bare, unpassivated (0001) surface of the α polymorph of Al₂O₃, surface Al atom (bonded to 3 O, and to F of the adsorbate; 0.2 Å above the adsorbate-free surface's top heavy atom) beside intact adsorbed CHF3, coverage 0.73 × 10¹⁴ cm⁻² by PBEsol ΔSCF on r²SCAN+rVV10 geometries (remark: its lab check passed, but had no case like this; its calibration, in a metal, may not carry over) → Al 2p3/2 core-electron binding energy (CEBE) from the adsorbate-free substrate's vacuum level on a scale anchored to one measured line 78.91 eV
clean Mo(110), reaction C4H11OSi* + H2 → SiMe3(OMe) + H* at a full inhibitor layer of methoxytrimethylsilane (bound by SiMe3(OMe) → SiC4H11O* + ½ H2; 2.6 per nm²), in-plane cell area 1.54 nm² by r²SCAN+rVV10 (remark: this method missed its lab check on layers' densities and losses; a barrierless path may exist; a higher saddle may lie on the way; a lower path may exist; the saddle covers only part of the step) → transition-state energy relative to the separated reactants 0.07 eV, largest E_a from a path minimum 1.71 eV
a-SiO₂ functionalized with OH at 4.1 groups/nm², C atom (in a molecule with no bond to the surface; bonded to 3 H and C; 0.5 Å below the adsorbate-free surface's top heavy atom) of intact adsorbed GaEt3, coverage 0.69 × 10¹⁴ cm⁻² by HSE06 ΔSCF on r²SCAN+rVV10 geometries (remark: not checked against measurements; one small patch, and a learned potential made the glass; the surface is metastable, as it has a lower form) → C 1s XPS chemical shift vs. C bonded to 3 H and one C in gaseous TEGa -0.45 eV
cleavage of the Si–F bond in the SiH₂(SiH₃)–F cluster model of halogen-etched silicon by OH⁻ in aqueous solution, 3 extra explicit H2O, [etchant] = 1 M, associative pathway by ωB97M-V/SMD//B3LYP-D4 (remark: this method missed its lab check; rough, as its top isn't a saddle) → gas-phase electronic contribution to the activation free energy at 25 °C -27.0 kJ mol⁻¹, implicit-solvent correction to the activation free energy at 25 °C 8.3 kJ mol⁻¹, ZPE contribution to ΔG‡ at 25 °C 6.6 kJ mol⁻¹, thermal contribution to the activation enthalpy (excluding zero-point energy) at 25 °C 2.6 kJ mol⁻¹, −TΔS‡ at 25 °C 44.0 kJ mol⁻¹
the bcc W(110) / 11 atomic planes of N-terminated rock-salt TiN(111) / bcc W(110) junction, listed from the bottom up, matched at 10:9:10 surface cells, strained by up to 1.3%, close-packed rows parallel by RPBE (remark: the same calculation in r2SCAN missed its lab check; an idealized interface) → W_a of the upper W/TiN interface 3.70 J/m^2
amorphous InGaZnO4 of low density (5.53 g/cm³), Zn atom (with a share of the trapped electrons; neighbours O at 1.97, 2.17 and 2.19 Å; nearest metal Zn at 2.43 Å; 3.58 Å from the defect) at interstitial H (charge -1; as a hydroxyl; nearest metals Zn at 2.6 Å, In at 2.8 Å, Ga at 2.9 Å, Ga at 2.9 Å and In at 3.1 Å) by r²SCAN ΔSCF (remark: not checked against measurements; a learned potential made the glass; it may ionize in a larger cell; metals trap two of the electrons, and in HSE06 such forms are almost never as stable as charge +1; without the cell's charged background, about 0.2 eV higher per unit of positive charge) → Zn 2p BE shift vs. mean Zn BE of the defect-free film -0.59 eV
reaction Al(N(CH3)2)2(Cp)* → Al(N(CH3)2)(Cp)* + N(CH3)2* on Al-terminated Al3Ta(110) by r²SCAN+rVV10//rev-vdW-DF2 (remark: this method puts whole depositions too far uphill) → ΔE_rxn (species adsorbed separately) -0.01 eV
(111) surface of CaF₂, reaction Ca* + 2 F* + HBr(g) → Ca vacancy + CaFBr(g) + HF(g) at a top Ca atom (originally bonded to 7 F), 1.52 nm² slab cell by HSE06-D3(BJ)//r²SCAN+rVV10 (remark: r2SCAN+rVV10 missed its lab check on which materials etch) → total reaction energy per atom removed 5.99 eV
bare Ru(0001), reaction HfCp(NMe2)3 → C11H22HfN3* + H* (by C-H scission; HfCp(NMe2)3 = (cyclopentadienyl)tris(dimethylamido)hafnium) at a full inhibitor layer of methanesulfonic acid (bound by MeSO3H → CH3SO3* + ½ H2; 5.7 per nm²), 1.57 nm² cell, gas at 10 Pa by transition-state theory on r²SCAN+rVV10 (remark: not checked against measurements; a higher saddle may lie on the way; a product has no bond to the surface, and might desorb; an inhibitor lifts off the surface, over an unknown barrier; assumes that the H is carried off; includes a rearrangement of the surface; the inhibitors move aside, over an unknown barrier; with estimated vibrations) → log10 of net reaction events per site per second at 150 °C, disregarding competing reactions -13.3, log10 of net reaction events per site per second at 250 °C, disregarding competing reactions -12.1, log10 of net reaction events per site per second at 350 °C, disregarding competing reactions -11.3
bare W(110), reaction MoCl5 → MoCl4* + Cl* at a full inhibitor layer of 1,2,4-triazole (bound by triazole → C2H3N3*; 2.7 per nm²), less one molecule per cell,, 1.48 nm² cell by r²SCAN+rVV10 → QTAIM charge of the reacting W atom at the transition state 0.14 e, QTAIM charge of the reacting Mo atom at the transition state 1.14 e, QTAIM charge of the reacting Cl atom at the transition state -0.60 e
gas-phase dissociation TiF4(NMe3) → TiF3(NMe3) + F by B2GP-PLYP-D3(BJ)//ωB97X-D3(BJ) (remark: not checked against measurements) → BDE at 0 K 5.38 eV
gaseous SiMe(NH2)2⁺, singlet, cation of: diamido(methyl)silicon by ωB97X-D3(BJ) → Si–C interatomic distance 1.822 Å, silicon–nitrogen distance (centre to ligand) 1.649 Å, C–Si–N valence angle 121 deg, N–Si–N angle 118 deg